DFT results

formula & symmetry & case & theory & remark & result \\
\hline
NbCo$_2$ & P6$_3$/mmc, #194 & - & DFT-HSE06 & - & N(E) within ~0.4 eV of E$_F$ 0.485 states/eV per atom; DOS spin polarization near E$_F$ -8.24 %; maximum atom-resolved spin moment 2.063 Bohr magnetons \\
Ba$_3$ScTi$_2$O$_9$ & P$\bar{3}$m1, #164 & neutral titanium vacancy (V$_{\mathrm{Ti}}$), supercell size: 30 atoms & SOGGA & doubtful: a missing or small moment may come from starting with too little spin, or none & N(E) within ~0.4 eV of E$_F$ 0.612 states/eV per atom; DOS spin polarization near E$_F$ -4.42 %; net μ$_{spin}$ per cell 0.239 Bohr magnetons; maximum atom-resolved spin moment 0.052 Bohr magnetons \\
YRhZn & P31m, #157 & - & r2SCAN+SOC & - & N(E) within ~0.4 eV of E$_F$ 0.489 states/eV per atom \\
Ti$_5$Sn$_3$ & P6$_3$/mcm, #193 & lead-on-tin substitution (Pb$_{\mathrm{Sn}}$), substituted fraction x = 1/12 & DFT-r2SCAN & - & N(E) within ~0.4 eV of E$_F$ 0.839 states/eV per atom \\
Ca2SnBiO6 & R3 & neutral Ca vacancy (site 1 of 2), 30-atom cell & DFT-HSE06 & - & N(E) within ~0.4 eV of E$_F$ 0.074 states/eV per atom \\
CaRh6As4 & P-6m2 & neutral Rh vacancy (4-fold site), 33-atom cell & DFT-HSE06 & - & N(E) within ~0.4 eV of E$_F$ 0.341 states/eV per atom \\
TiNiGe & P31m, #157 & neutral germanium vacancy (V$_{\mathrm{Ge}}$) (next to 6 Ni and 3 Ti), supercell size: 27 atoms & DFT-HSE06 & - & N(E) within ~0.4 eV of E$_F$ 0.450 states/eV per atom \\
Pt$_2$Pd$_7$ & P$\bar{3}$1m, #162 & - & HSE12 & - & N(E) within ~0.4 eV of E$_F$ 1.102 states/eV per atom \\
rock salt InP & - & silver-on-indium substitution (Ag$_{\mathrm{In}}$), 6.25% Ag-doped & DFT-PBEsol & - & N(E) within ~0.4 eV of E$_F$ 0.466 states/eV per atom \\
monoclinic Pt$_3$Si & - & nickel-on-platinum substitution (Ni$_{\mathrm{Pt}}$) (site 1 of 3), substituted fraction x = 1/24 & GAM & - & N(E) within ~0.4 eV of E$_F$ 0.369 states/eV per atom \\
La$_2$Sn$_5$ & P2/m, #10 & potassium-on-lanthanum substitution (K$_{\mathrm{La}}$) (12-fold site), substituted fraction x = 1/8 & DFT-PBEsol & - & N(E) within ~0.4 eV of E$_F$ 0.513 states/eV per atom \\
BaYPt$_2$P$_2$ & P$\bar{3}$m1, #164 & neutral phosphorus interstitial (P$_{\mathrm{i}}$), supercell size: 24 atoms & revTPSS & - & N(E) within ~0.4 eV of E$_F$ 0.378 states/eV per atom \\
Sc$_4$Ge$_2$N & I4/mmm, #139 & - & DFT-PBEsol & - & N(E) within ~0.4 eV of E$_F$ 0.638 states/eV per atom \\
BaPd$_5$Au$_7$ & C2, #5 & - & DFT-r2SCAN & - & N(E) within ~0.4 eV of E$_F$ 0.455 states/eV per atom \\
TiRhCu & I4mm & neutral O interstitial, 27-atom cell & DFT-HSE06 & - & N(E) within ~0.4 eV of E$_F$ 0.354 states/eV per atom \\
HfNb$_2$CN$_2$ & I4mm, #107 & phosphorus-on-carbon substitution (P$_{\mathrm{C}}$), substituted fraction x = 1/5 & r2SCAN+SOC & - & N(E) within ~0.4 eV of E$_F$ 0.270 states/eV per atom \\
Ti$_6$CuGa$_2$ & P$\bar{6}$2m, #189 & - & TM & - & N(E) within ~0.4 eV of E$_F$ 1.121 states/eV per atom \\
Ca$_5$InGa$_2$ & I4/mcm, #140 & - & vdW-DF3-opt1 & - & N(E) within ~0.4 eV of E$_F$ 0.838 states/eV per atom \\
Ti$_4$GaC$_3$ & P6$_3$/mmc, #194 & niobium-on-titanium substitution (Nb$_{\mathrm{Ti}}$) (3-fold site), 12.5% Nb-doped & WC & - & N(E) within ~0.4 eV of E$_F$ 0.295 states/eV per atom \\
HfN & P6$_3$/mmc, #194 & carbon-on-nitrogen substitution (C$_{\mathrm{N}}$), substituted fraction x = 1/24 & DFT-HSE06 & - & N(E) within ~0.4 eV of E$_F$ 0.195 states/eV per atom \\
La$_2$Rh$_3$Au & R$\bar{3}$m, #166 & neutral rhodium-on-lanthanum antisite (Rh$_{\mathrm{La}}$), supercell size: 24 atoms & r2SCAN+SOC & - & N(E) within ~0.4 eV of E$_F$ 0.670 states/eV per atom \\
YScSn & P4/nmm & neutral Sc-on-Sn antisite, 24-atom cell & DFT-r2SCAN & - & N(E) within ~0.4 eV of E$_F$ 0.950 states/eV per atom \\
HfCrAlC & P-6m2 & Pb substituting for Al (next to 6 Al and 6 Cr), 1 in 8 & TASK & - & N(E) within ~0.4 eV of E$_F$ 0.322 states/eV per atom; DOS spin polarization near E$_F$ 13.66 %; net μ$_{spin}$ per cell 17.08 Bohr magnetons; maximum atom-resolved spin moment 2.674 Bohr magnetons \\
CoNi2Cu3Al6 & Cmmm & - & DFT (LDA) & - & N(E) within ~0.4 eV of E$_F$ 0.337 states/eV per atom; maximum atom-resolved spin moment 0.000 Bohr magnetons \\